Relaxed structures from a DFT study of the P vacancy at the P core of the 90° Shockley partial in InP (F-43m)

They can include metastable forms and reference structures, such as a clean host or a free molecule. Learned potentials proposed many of the starting structures, and made any amorphous part.

The defect in the dipole's cell (In288P287, charge +1), relaxed in r2SCAN:
575
Lattice="20.4103 -20.5032 0.021 22.9027 20.5032 -0.0398 0 0 16.707" pbc="T T T"
P 21.229 -17.522 0.036
In 23.619 -16.656 0.027
P 16.276 -14.099 0.037
P 23.514 -14.099 0.014
In 18.692 -13.243 0.026
P 11.417 -10.695 0.037
P 18.672 -10.679 0.014
In 13.838 -9.819 0.014
In 8.955 -6.388 0.024
P 8.867 -3.818 0.021
In 3.955 -2.996 0.023
In 39.982 -2.973 0.041
In 33.042 -2.641 -0.002
P 19.34 -0.448 -0.007
In 1.099 0.425 0.033
In 8.262 0.433 0.029
In 39.287 3.842 0.015
P 31.9 6.3 0.046
P 24.598 6.416 -0.017
P 17.423 6.451 -0.015
In 27.026 7.25 -0.006
In 34.312 7.217 0.012
P 19.829 9.843 -0.007
P 27.054 9.815 -0.004
In 15.03 10.685 0.01
In 22.229 10.698 -0.013
In 29.478 10.656 0.016
P 29.446 13.229 -0.002
P 22.171 13.255 -0.007
In 17.346 14.111 0.021
In 24.577 14.098 -0.01
P 24.447 16.656 -0.014
P 37.609 -3.841 0.083
P 3.536 -0.453 0.08
P 39.575 -0.43 0.05
In 37.096 0.395 0.086
In 14.648 0.639 0.126
P 36.873 2.957 0.055
In 31.902 3.706 0.079
P 14.971 13.231 0.054
In 11.921 0.662 1.597
P 30.431 -0.525 1.936
P 31.827 -7.321 2.047
In 12.664 -6.334 2.047
P 27.28 -3.846 2.036
P 12.733 -3.739 1.957
In 29.697 -3.017 2.018
P 22.979 -0.425 2.036
In 25.449 0.432 1.959
P 25.719 2.985 2.039
P 11.431 3.113 2.006
In 28.186 3.8 2.045
In 6.767 3.899 2.031
In 9.066 7.31 2.019
P 17.632 -17.501 2.134
In 20.037 -16.646 2.124
P 19.917 -14.091 2.11
P 27.094 -14.061 2.073
In 15.042 -13.261 2.128
In 22.318 -13.234 2.098
P 15.042 -10.681 2.111
P 22.29 -10.677 2.087
P 29.452 -10.658 2.058
In 31.86 -9.854 2.059
In 10.213 -9.799 2.128
In 17.467 -9.823 2.105
In 24.688 -9.81 2.079
P 17.522 -7.253 2.101
P 24.734 -7.255 2.068
P 10.226 -7.204 2.113
In 19.951 -6.403 2.085
In 27.137 -6.401 2.054
In 34.152 -6.334 2.111
P 5.221 -3.832 2.121
P 20.11 -3.84 2.083
In 7.643 -2.954 2.143
In 15.253 -2.976 2.057
In 22.542 -2.964 2.057
P 15.777 -0.447 2.132
In 4.78 0.431 2.131
In 18.212 0.445 2.083
In 40.833 0.448 2.085
P 4.411 2.977 2.09
P 18.479 2.993 2.067
In 35.596 3.749 2.142
In 20.892 3.862 2.061
In 13.805 3.997 2.064
P 35.525 6.338 2.104
P 20.993 6.418 2.068
P 28.25 6.37 2.072
P 13.841 6.514 2.067
In 30.694 7.189 2.134
In 16.249 7.307 2.075
In 23.402 7.281 2.07
P 16.236 9.847 2.087
P 23.43 9.84 2.077
P 30.709 9.782 2.103
In 18.63 10.696 2.078
In 25.845 10.687 2.082
P 18.567 13.245 2.086
P 25.806 13.252 2.081
In 20.957 14.104 2.082
In 28.224 14.104 2.086
P 20.821 16.657 2.079
In 23.21 17.512 2.072
P 22.841 20.06 2.078
P 34.004 -3.759 2.159
In 36.378 -2.925 2.153
P 7.267 -0.398 2.219
P 35.72 -0.425 2.164
P 33.139 2.814 2.201
In 32.952 0.26 2.635
P 12.214 -0.427 3.928
In 29.034 0.383 3.9
P 28.246 -7.321 4.15
P 30.647 -4.06 4.123
P 23.718 -3.835 4.137
In 26.134 -2.972 4.112
In 11.59 -2.947 4.11
P 26.585 -0.437 4.063
In 21.782 0.442 4.13
In 37.177 0.447 4.09
P 29.398 2.923 4.142
P 14.914 3.001 4.127
P 22.078 2.992 4.139
In 24.508 3.853 4.123
In 10.294 3.989 4.127
P 24.611 6.416 4.148
P 10.263 6.514 4.115
P 12.637 9.866 4.147
P 21.239 -17.518 4.211
In 23.63 -16.653 4.198
P 16.296 -14.086 4.21
P 23.51 -14.102 4.187
In 18.71 -13.235 4.199
In 25.899 -13.241 4.172
P 11.421 -10.69 4.215
P 18.687 -10.675 4.187
P 25.856 -10.694 4.166
In 28.249 -9.857 4.152
In 13.834 -9.783 4.191
In 21.099 -9.821 4.177
P 21.152 -7.261 4.166
P 13.861 -7.192 4.166
In 30.655 -6.575 4.155
In 16.312 -6.374 4.183
In 23.56 -6.391 4.152
In 9.019 -6.293 4.207
P 16.43 -3.801 4.183
P 37.654 -3.848 4.171
P 9.041 -3.676 4.207
In 3.937 -3.005 4.202
In 18.904 -2.969 4.16
P 3.564 -0.454 4.188
P 19.323 -0.427 4.193
P 39.636 -0.416 4.154
In 1.14 0.433 4.181
In 14.653 0.451 4.236
P 36.895 2.997 4.219
P 7.914 3.126 4.163
In 17.319 3.861 4.157
In 39.314 3.858 4.183
P 31.906 6.282 4.233
P 17.401 6.415 4.16
In 34.316 7.223 4.193
In 12.661 7.335 4.157
In 19.804 7.271 4.157
In 27.038 7.263 4.153
P 19.819 9.825 4.161
P 27.075 9.835 4.164
In 15.029 10.713 4.154
In 22.219 10.686 4.165
In 29.501 10.697 4.18
P 22.166 13.243 4.166
P 14.971 13.263 4.151
P 29.499 13.285 4.171
In 17.361 14.103 4.162
In 24.57 14.09 4.168
P 24.436 16.648 4.162
In 19.61 17.541 4.154
In 31.905 3.676 4.291
In 32.945 -3.124 4.411
In 8.247 0.618 4.352
P 32.358 -0.665 5.157
In 10.943 0.636 5.841
P 30.252 -0.621 5.91
P 29.449 -10.665 6.245
P 24.712 -7.267 6.247
In 19.958 -6.399 6.25
In 27.114 -6.433 6.239
P 27.208 -3.881 6.225
P 20.113 -3.84 6.234
In 29.607 -3.105 6.193
In 22.544 -2.968 6.219
P 36.213 -0.474 6.236
P 22.973 -0.429 6.203
In 40.861 0.445 6.23
In 25.409 0.453 6.155
P 18.483 2.989 6.24
P 25.701 3 6.215
P 11.431 3.093 6.205
In 28.153 3.83 6.2
In 13.847 3.902 6.241
In 20.897 3.854 6.227
P 13.833 6.446 6.226
P 20.997 6.413 6.241
P 28.24 6.394 6.244
In 9.064 7.3 6.222
In 16.228 7.298 6.242
In 23.407 7.271 6.237
P 16.221 9.846 6.239
In 18.624 10.682 6.244
P 18.568 13.231 6.239
P 20.821 16.66 6.242
P 22.888 20.072 6.242
P 17.623 -17.508 6.316
In 20.033 -16.656 6.303
P 19.913 -14.098 6.291
P 27.088 -14.06 6.274
In 15.078 -13.226 6.297
In 22.315 -13.243 6.279
P 15.057 -10.656 6.276
P 22.282 -10.685 6.269
In 31.852 -9.853 6.268
In 10.215 -9.793 6.301
In 17.482 -9.814 6.273
In 24.679 -9.82 6.252
P 17.533 -7.251 6.257
P 31.847 -7.321 6.264
P 10.227 -7.2 6.297
In 34.242 -6.509 6.32
In 12.665 -6.325 6.276
P 5.203 -3.858 6.285
P 12.735 -3.726 6.276
In 7.62 -2.978 6.285
In 36.529 -3.022 6.29
In 15.246 -2.923 6.294
P 7.062 -0.454 6.335
In 4.653 0.435 6.297
In 18.117 0.445 6.285
P 4.394 2.986 6.273
In 35.664 3.844 6.324
In 6.756 3.901 6.289
P 35.565 6.405 6.288
In 30.68 7.22 6.29
P 23.429 9.831 6.251
P 30.704 9.804 6.272
In 25.845 10.674 6.254
P 25.798 13.238 6.255
In 20.957 14.103 6.251
In 28.216 14.081 6.258
In 23.213 17.517 6.251
P 34.211 -3.974 6.414
P 15.644 -0.378 6.407
P 33.248 2.918 6.435
In 33.917 0.455 6.849
P 10.53 -0.476 8.103
In 29.12 0.435 8.119
P 26.628 -0.427 8.209
P 25.872 -10.651 8.342
In 28.272 -9.807 8.331
P 21.134 -7.26 8.346
P 28.301 -7.257 8.329
P 13.893 -7.237 8.339
In 16.333 -6.402 8.35
In 23.543 -6.394 8.333
In 30.703 -6.423 8.341
P 30.786 -3.862 8.316
P 16.484 -3.843 8.335
P 23.69 -3.832 8.318
In 11.274 -2.959 8.281
In 18.934 -2.982 8.327
In 26.1 -2.954 8.298
P 19.371 -0.446 8.31
In 21.788 0.447 8.281
In 37.387 0.401 8.292
P 22.077 2.997 8.317
P 29.397 2.973 8.281
P 15.013 3.114 8.335
In 10.282 3.93 8.321
In 17.388 3.931 8.332
In 24.503 3.861 8.307
P 24.602 6.417 8.331
P 10.253 6.463 8.302
P 17.435 6.473 8.329
In 27.03 7.249 8.339
In 12.656 7.272 8.32
In 19.834 7.304 8.331
P 12.648 9.803 8.314
P 27.051 9.813 8.349
P 19.83 9.853 8.338
In 22.232 10.7 8.339
P 22.171 13.257 8.343
In 17.39 14.04 8.344
In 24.579 14.098 8.346
P 24.449 16.658 8.341
P 21.228 -17.525 8.394
In 23.616 -16.656 8.386
P 16.285 -14.092 8.392
P 23.514 -14.099 8.368
In 18.702 -13.24 8.381
In 25.891 -13.197 8.351
P 11.417 -10.68 8.397
P 18.675 -10.677 8.367
In 13.841 -9.813 8.37
In 21.088 -9.822 8.356
In 8.945 -6.402 8.391
P 37.697 -3.92 8.369
P 8.851 -3.838 8.394
In 3.959 -2.998 8.385
P 3.58 -0.447 8.428
P 39.778 -0.449 8.357
In 1.138 0.426 8.397
P 36.892 2.936 8.404
P 7.933 2.993 8.351
In 39.301 3.851 8.376
P 31.888 6.348 8.394
In 34.311 7.236 8.376
In 15.044 10.641 8.353
In 29.478 10.645 8.369
P 15.006 13.179 8.393
P 29.437 13.218 8.355
In 19.643 17.498 8.353
In 8.162 0.433 8.452
In 14.557 0.603 8.546
In 31.88 3.771 8.454
In 33.196 -3.092 8.569
P 33.952 -0.639 9.253
In 12.069 0.602 9.822
P 35.986 -0.63 10.187
P 12.76 -3.737 10.296
P 30.007 -0.498 10.283
In 25.38 0.448 10.3
P 27.078 -14.059 10.426
P 22.28 -10.687 10.443
P 29.441 -10.673 10.414
In 31.853 -9.895 10.415
In 24.677 -9.82 10.434
P 31.839 -7.367 10.406
P 24.71 -7.266 10.42
In 19.938 -6.407 10.436
In 27.11 -6.417 10.409
In 12.67 -6.324 10.398
P 27.213 -3.862 10.385
P 20.089 -3.843 10.43
In 22.515 -2.967 10.401
In 29.613 -3.041 10.393
In 15.288 -2.935 10.407
P 22.936 -0.426 10.378
In 18.301 0.439 10.433
P 4.387 2.97 10.45
P 11.434 3.039 10.378
P 18.514 2.997 10.415
P 25.709 2.992 10.391
In 28.172 3.813 10.401
In 6.737 3.904 10.412
In 20.913 3.866 10.415
In 13.792 3.961 10.393
P 21.002 6.424 10.423
P 28.243 6.38 10.428
P 13.845 6.487 10.421
In 9.054 7.298 10.382
In 16.249 7.286 10.427
In 23.411 7.28 10.425
P 16.241 9.825 10.444
P 23.428 9.841 10.433
In 18.633 10.68 10.436
In 25.844 10.684 10.439
P 18.577 13.227 10.448
P 25.8 13.249 10.441
In 20.964 14.093 10.442
In 28.219 14.1 10.447
P 20.834 16.648 10.448
In 23.22 17.508 10.437
P 22.861 20.058 10.445
P 17.625 -17.512 10.5
In 20.032 -16.655 10.487
P 19.911 -14.1 10.468
In 15.023 -13.283 10.48
In 22.313 -13.244 10.456
P 15.033 -10.698 10.464
In 10.213 -9.795 10.492
In 17.458 -9.834 10.457
P 17.512 -7.263 10.452
P 10.231 -7.201 10.474
In 34.223 -6.554 10.529
P 5.213 -3.837 10.486
In 36.512 -3.143 10.474
In 7.633 -2.943 10.517
P 15.925 -0.444 10.45
In 4.765 0.425 10.527
In 40.85 0.442 10.48
In 35.541 3.697 10.477
P 35.505 6.3 10.454
In 30.687 7.194 10.504
P 30.708 9.786 10.464
P 7.221 -0.4 10.641
P 33.025 2.88 10.598
P 34.166 -4.029 10.68
In 32.314 0.413 10.902
P 12.345 -0.437 12.195
In 28.799 0.419 12.329
In 11.637 -2.903 12.446
P 26.415 -0.443 12.444
P 23.502 -14.113 12.545
In 25.89 -13.249 12.531
P 18.667 -10.698 12.541
P 25.843 -10.703 12.52
In 28.237 -9.869 12.505
In 13.827 -9.797 12.545
In 21.08 -9.838 12.531
P 21.127 -7.277 12.52
P 28.228 -7.336 12.497
P 13.86 -7.205 12.517
In 30.642 -6.606 12.495
In 16.308 -6.38 12.537
In 23.532 -6.406 12.507
P 30.617 -4.096 12.451
P 16.433 -3.809 12.538
P 23.663 -3.849 12.491
In 18.905 -2.969 12.52
In 26.068 -2.987 12.465
P 39.529 -0.439 12.485
In 14.732 0.413 12.515
In 21.817 0.439 12.515
In 37.018 0.397 12.49
P 29.347 2.927 12.515
P 14.935 2.981 12.458
P 22.087 2.992 12.502
P 7.879 3.098 12.507
In 24.515 3.85 12.492
In 39.264 3.817 12.537
In 17.323 3.854 12.493
In 10.256 3.96 12.46
P 17.409 6.409 12.515
P 24.615 6.414 12.508
P 10.256 6.492 12.464
In 12.651 7.308 12.501
In 19.806 7.273 12.513
In 27.042 7.26 12.52
P 12.638 9.837 12.502
P 19.816 9.828 12.53
P 27.077 9.833 12.523
In 15.046 10.635 12.541
In 22.217 10.686 12.525
In 29.503 10.701 12.54
P 22.158 13.244 12.537
P 29.506 13.29 12.527
In 17.38 14.061 12.543
In 24.564 14.089 12.53
P 24.423 16.647 12.536
In 19.62 17.529 12.525
P 21.228 -17.528 12.575
In 23.62 -16.665 12.563
P 16.265 -14.123 12.564
In 18.683 -13.261 12.554
P 11.417 -10.715 12.57
In 9.025 -6.267 12.56
P 37.687 -3.894 12.586
P 9.066 -3.652 12.564
In 3.925 -3.004 12.567
P 3.534 -0.456 12.579
P 19.374 -0.434 12.565
In 1.109 0.422 12.578
P 36.827 2.946 12.562
P 31.882 6.277 12.617
In 34.301 7.19 12.554
P 15.014 13.166 12.587
In 32.913 -3.152 12.732
In 8.352 0.583 12.75
In 31.864 3.671 12.741
P 32.204 -0.673 13.281
In 10.868 0.617 13.954
P 30.163 -0.673 14.188
In 29.544 -3.156 14.517
P 11.435 3.054 14.518
In 13.81 3.899 14.527
P 19.896 -14.113 14.645
P 27.084 -14.064 14.63
In 22.301 -13.256 14.633
P 15.038 -10.693 14.629
P 22.269 -10.699 14.622
P 29.444 -10.67 14.595
In 31.848 -9.864 14.613
In 17.463 -9.836 14.628
In 24.666 -9.835 14.607
P 17.521 -7.268 14.613
P 24.69 -7.284 14.597
P 31.833 -7.336 14.606
P 10.229 -7.204 14.643
In 27.09 -6.453 14.586
In 19.947 -6.41 14.61
In 12.666 -6.328 14.624
P 5.204 -3.861 14.637
P 27.15 -3.905 14.561
P 20.104 -3.849 14.6
P 12.739 -3.735 14.624
In 7.612 -2.95 14.626
In 22.536 -2.976 14.597
In 15.243 -2.945 14.647
P 36.033 -0.507 14.648
P 22.968 -0.437 14.612
In 18.152 0.441 14.635
In 25.401 0.446 14.603
In 40.713 0.416 14.619
P 4.392 2.978 14.634
P 18.478 2.986 14.592
P 25.692 2.994 14.595
In 28.143 3.821 14.595
In 6.754 3.896 14.615
In 20.895 3.851 14.586
P 35.527 6.313 14.637
P 13.837 6.441 14.574
P 20.995 6.409 14.598
P 28.238 6.387 14.616
In 9.06 7.296 14.561
In 16.233 7.281 14.601
In 23.405 7.267 14.595
P 16.231 9.825 14.636
P 23.428 9.827 14.607
P 30.702 9.803 14.635
In 18.621 10.69 14.619
In 25.844 10.672 14.61
P 18.559 13.243 14.647
P 25.799 13.234 14.61
In 20.946 14.113 14.622
In 28.215 14.083 14.608
P 20.796 16.672 14.634
In 23.189 17.525 14.621
P 22.785 20.072 14.612
P 17.595 -17.524 14.666
In 20.01 -16.672 14.657
In 15.036 -13.274 14.652
In 10.214 -9.799 14.651
In 34.211 -6.484 14.677
In 36.475 -3.029 14.655
P 7.034 -0.448 14.704
P 15.672 -0.398 14.732
In 4.65 0.424 14.684
In 35.549 3.718 14.692
In 30.677 7.219 14.671
P 34.145 -3.955 14.77
P 33.179 2.669 14.822
In 33.571 -0.006 15.33
P 10.707 -0.425 16.38
In 29.302 0.37 16.52
P 30.774 -3.86 16.611
In 11.292 -2.94 16.627
P 26.74 -0.441 16.599
In 10.291 3.941 16.596
P 10.259 6.472 16.644
In 25.893 -13.2 16.704
P 25.873 -10.654 16.696
In 21.086 -9.823 16.71
In 28.272 -9.805 16.68
P 21.138 -7.261 16.702
P 28.295 -7.257 16.671
P 13.889 -7.24 16.693
In 16.331 -6.41 16.707
In 23.55 -6.395 16.692
In 30.694 -6.409 16.671
P 16.479 -3.846 16.7
P 23.711 -3.834 16.682
In 18.932 -2.991 16.695
In 26.129 -2.955 16.669
In 21.771 0.441 16.678
P 29.415 2.932 16.653
P 7.954 2.99 16.68
P 22.065 2.991 16.681
P 14.952 3.143 16.674
In 17.371 3.909 16.68
In 24.493 3.86 16.679
In 12.66 7.285 16.659
In 19.824 7.293 16.685
P 12.645 9.818 16.669
